{"formula": "the aqueous cleavage of the In-As bond of In(OH)2(H2O)-AsH2 (a cluster model of InAs) by acid hydrolysis with H3O⁺", "case": "no further explicit waters, etchant at 1 mol/L, hydrolysis", "xc": "ωB97M-V/C-PCM//B3LYP-D4", "remark": "this method missed its lab check; the metal has fewer neighbors than in many solids, so may react far more easily than its film; the metal may hold too few waters; with so few waters the barrier may be far off; ωB97M-V's barriers on metals are below measured ones", "activation free energy at 25 °C (largest rise from the reactants or any earlier minimum) [kJ mol⁻¹]": 144.5, "log10 of the Eyring rate constant per bond (s⁻¹) at 25 °C and 1 M etchant": -12.5}